r2SCAN+rVV10 predicts that TlGaZrCl6 [P-31c, no. 163] has a 4d-projected electron count per Zr site in the occupied bands of 2.4, a 3p-projected electron count per Cl site in the occupied bands of 5.4 and a Cl 3p-band center vs. VBM (occupied states) of -2.60 eV.

DFT (r2SCAN) gives YCu2Sn [P63/mmc] a 5p-projected electron count per Sn site in the occupied bands of 3.3 and a normalized first moment of the occupied Sn 5p projected density of states about E_F of -2.73 eV.

DFT (r2SCAN) predicts that Sr8In2Sn [C2/m, no. 12] has a 5p-projected electron count per Sn site in the occupied bands of 4.3 and a normalized first moment of the occupied Sn 5p projected density of states about E_F of -1.62 eV.

r2SCAN+rVV10 gives C9H8N2O [P-1, no. 2] a 2p-projected electron count per N site in the occupied bands of 3.6 and a N 2p-band center vs. VBM (occupied states) of -4.74 eV.

r2SCAN+rVV10 predicts that K2AgCdBr5 [Cmc21, no. 36] has a 4p-projected electron count per Br site in the occupied bands of 5.7 and a Br 4p-band center vs. VBM (occupied states) of -1.73 eV.

DFT (r2SCAN) predicts that Ag2FeGeS4 [I-4, no. 82] has a 4d-projected electron count per Ag site in the occupied bands of 9.8, an Ag 4d-band center vs. VBM (occupied states) of -3.64 eV, a 3d-projected electron count per Fe site in the occupied bands of 6.4, a Fe 3d-band center vs. VBM (occupied states) of -3.09 eV, a 4s-projected electron count per Ge site in the occupied bands of 1.2 and a Ge 4s-band center vs. VBM (occupied states) of -10.88 eV.

DFT (r2SCAN) gives Bi3W2SbO12 [P1, no. 1] a 5s-projected electron count per Sb site in the occupied bands of 1.6, a Sb 5s-band center vs. VBM (occupied states) of -5.72 eV, a 5p-projected electron count per Sb site in the occupied bands of 1.4, a Sb 5p-band center vs. VBM (occupied states) of -3.54 eV, a 2p-projected electron count per O site in the occupied bands of 4.9 and an O 2p-band center vs. VBM (occupied states) of -3.19 eV.

DFT (r2SCAN) predicts that CaGe2F6 [C2/c, no. 15] has a 4s-projected electron count per Ge site in the occupied bands of 1.6, a Ge 4s-band center vs. VBM (occupied states) of -3.72 eV, a 4p-projected electron count per Ge site in the occupied bands of 1.0, a Ge 4p-band center vs. VBM (occupied states) of -3.21 eV, a 2p-projected electron count per F site in the occupied bands of 5.6 and a F 2p-band center vs. VBM (occupied states) of -4.04 eV.

DFT (r2SCAN) predicts that Sc4RhGa2Al [R-3m] has a 4p-projected electron count per Ga site in the occupied bands of 2.5, a normalized first moment of the occupied Ga 4p projected density of states about E_F of -2.76 eV, a 3p-projected electron count per Al site in the occupied bands of 2.3 and a normalized first moment of the occupied Al 3p projected density of states about E_F of -2.81 eV.

r2SCAN+rVV10 gives BaCdSb2 [I4/mmm] a 5p-projected electron count per Sb site in the occupied bands of 4.2 and a normalized first moment of the occupied Sb 5p projected density of states about E_F of -2.14 eV.

DFT (r2SCAN) gives RbCeON [R3m, no. 160] a 2p-projected electron count per O site in the occupied bands of 4.9, an O 2p-band center vs. VBM (occupied states) of -2.39 eV, a 2p-projected electron count per N site in the occupied bands of 4.0 and a N 2p-band center vs. VBM (occupied states) of -0.65 eV.

DFT (r2SCAN) predicts that Zr10Al3Sb3 [P-62m] has a 4d-projected electron count per Zr site in the occupied bands of 3.1, a normalized first moment of the occupied Zr 4d projected density of states about E_F of -1.68 eV, a 3p-projected electron count per Al site in the occupied bands of 2.5, a normalized first moment of the occupied Al 3p projected density of states about E_F of -1.90 eV, a 5s-projected electron count per Sb site in the occupied bands of 1.4 and a normalized first moment of the occupied Sb 5s projected density of states about E_F of -10.41 eV.

r2SCAN+rVV10 gives TlBi3O4Cl2 [Amm2, no. 38] a 6p-projected electron count per Bi site in the occupied bands of 1.4, a Bi 6p-band center vs. VBM (occupied states) of -3.87 eV, a 2p-projected electron count per O site in the occupied bands of 4.9, an O 2p-band center vs. VBM (occupied states) of -3.05 eV, a 3p-projected electron count per Cl site in the occupied bands of 5.6 and a Cl 3p-band center vs. VBM (occupied states) of -2.33 eV.

DFT (r2SCAN) gives MgPd12Ga3 [P4/mmm, no. 123] a 4d-projected electron count per Pd site in the occupied bands of 9.3, a normalized first moment of the occupied Pd 4d projected density of states about E_F of -2.66 eV, a 4s-projected electron count per Ga site in the occupied bands of 1.2, a normalized first moment of the occupied Ga 4s projected density of states about E_F of -6.46 eV, a 4p-projected electron count per Ga site in the occupied bands of 2.0 and a normalized first moment of the occupied Ga 4p projected density of states about E_F of -3.83 eV.

DFT (r2SCAN) gives WNi12Sn3 [P4/mmm, no. 123] a 5p-projected electron count per Sn site in the occupied bands of 3.0 and a normalized first moment of the occupied Sn 5p projected density of states about E_F of -4.78 eV.

DFT (r2SCAN) gives Ba2Rh3AuSn4 [P-4m2] a 5s-projected electron count per Sn site in the occupied bands of 1.5, a normalized first moment of the occupied Sn 5s projected density of states about E_F of -7.51 eV, a 5p-projected electron count per Sn site in the occupied bands of 2.8 and a normalized first moment of the occupied Sn 5p projected density of states about E_F of -2.75 eV.